Calculated properties

| crystal | symmetry | system | method | remark | result |
|---|---|---|---|---|---|
| splitting of chemisorbed SiI2 into adsorbed SiI and an iodine adatom on Si-terminated NbSi2(10-12) | - | - | harmonic transition-state theory on RPBE//rev-vdW-DF2 | a pose with a barely broken bond is lower | log10 of the backward rate constant in s⁻¹ (300 °C, per site at unit coverages) 4.2 |
| gas-phase negative ion formation via e⁻ + SbClBr2 → SbBr2⁻ + Cl | - | - | CCSD(T)//ωB97X-D3(BJ) | not checked against measurements; a ground state's spin is unsure | thermochemical threshold energy at 0 K 1.28 eV |
| w-CoO(0001) with a bridging OH density of 5.7 × 10¹⁴ cm⁻² (Co native oxide model) | - | reaction [C6H5N]H* + MoCl5 → [C6H5N]MoCl4* + HCl at a full inhibitor layer of aniline (bound by aniline + OH* → C6H6N* + H2O; 3.6 per nm²), 1.40 nm² cell, gas at 10 Pa | transition-state theory on HSE06-D3(BJ)//r²SCAN+rVV10 | not checked against measurements; from a constrained structure, not a true saddle; its electronic state is in doubt; the adsorbed precursor is ionized, so this holds only at about one per cell; with estimated vibrations | log10 of the rate constant of the reaction from the adsorbed state in s⁻¹ (400 °C) 5.2 |
| CpNiNO/SiH3CH3 thermal ALD process for NiSi on Ni/Si-terminated NiSi(111) | - | doses: 10 Pa for 2 s then 100 Pa for 10 s, with 5 s purges | a mean-field microkinetic model on r²SCAN+rVV10//rev-vdW-DF2 (worse than guessing on published processes) | this model missed its lab check; the model has no sink for the precursor's carbon, so any that stays limits growth; saturation is unsure, as dense layers rebuild the surface; no growth of NiSi, with solid C favoured; that may be false, as this functional puts deposition too far uphill; not yet steady | net Ni growth per cycle (300 °C) 0.0082 atoms/nm²; net Si growth per cycle (300 °C) 0.00 atoms/nm²; net Ni growth per cycle (400 °C) 0.00 atoms/nm²; net Si growth per cycle (400 °C) 0.00 atoms/nm² |
| gas-phase dissociative electron attachment e⁻ + SeH(vinyl) → Se(vinyl)⁻ + H | - | - | PBE0-D3(BJ)//ωB97X-D3(BJ) | not checked against measurements | thermochemical threshold energy at 0 K 1.00 eV |
| WAl5 | P6322, #182 | - | rev-vdW-DF2 | - | energy of formation -0.15 eV/atom |
| rearranged model of NH2- and NH-bearing amorphous Si3N4 with HF adsorbed at an areal density of 6.9 nm⁻² | - | 1.16 nm² cell | r²SCAN+rVV10 | a rebuilt layer, which a real surface needn't reach; one patch of a glass that a learned potential made | number of broken back bonds in the cell 7 |
| Ta–N bond cleavage in TaO(OH)2-NHTaO(OH)2 (a cluster model of an oxidized tantalum nitride surface) by H3PO4 in aqueous solution | - | 3 further explicit waters, etchant at 1 mol/L, a path on which the metal first binds the new group | ωB97M-V/SMD//B3LYP-D4 | this method missed its lab check; includes the metal's uptake of water; the metal may hold too few waters; forms with a further bridge, which can be much lower, were left out | Gibbs energy of the reactant complex relative to the separated reactants (25 °C) -95.2 kJ/mol; Gibbs energy of the first transition state relative to the separated reactants (Ta-O forms, 25 °C) -77.0 kJ/mol; Gibbs energy of the intermediate relative to the separated reactants (with the bond whole and a new group other than water on the metal, 25 °C) -126.3 kJ/mol; Gibbs energy of the second transition state relative to the separated reactants (Ta-N breaks, 25 °C) -85.6 kJ/mol; Gibbs energy of the product complex relative to the separated reactants (25 °C) -167.1 kJ/mol |